Simulation summary

thermal ALD of PtSi on Si-terminated PtSi(011) (b < a < c setting) using Pt(CH3)2(CO)2 followed by SiH3N(CH3)2, doses: 10 Pa for 2 s then 100 Pa for 10 s, with 5 s purges by a mean-field microkinetic model on rev-vdW-DF2 (worse than guessing on published processes) (remark: this model missed its lab check; growth from the precursor alone may be false; the model has no sink for the precursor's carbon, so any that stays limits growth; saturation is unsure, as dense layers rebuild the surface; by-products leave only because the model's crowding weakens their binding; unlimited, CVD-like growth from an endless supply of gas, with solid C favoured) -> net growth per cycle (GPC) of Pt at 300 °C 0.68 atoms/nm², net growth per cycle (GPC) of Si at 300 °C 0.68 atoms/nm², net growth per cycle (GPC) of Pt at 400 °C 5.1 atoms/nm², net growth per cycle (GPC) of Si at 400 °C 5.0 atoms/nm²